rev-vdW-DF2 run on single Zr dopant replacing a host atom 1.2 Å under the Rh(110) surface (remark: this method missed its lab check on pure metals) finished: Zr_Rh defect formation energy with chemical potentials from solid Zr and solid Rh = -2.67 eV, segregation energy relative to the equivalent site 5.2 Å below the surface (negative if this site is favored) = -0.48 eV
RPBE on r²SCAN geometries run on Zn on Zr's site in amorphous Ni50Zr50, mean over sites (remark: not checked against measurements; a learned potential made the glass; only 2 sites gave a value) finished: substitutional defect formation energy (bulk Zn and bulk Zr reservoirs) = 0.02 eV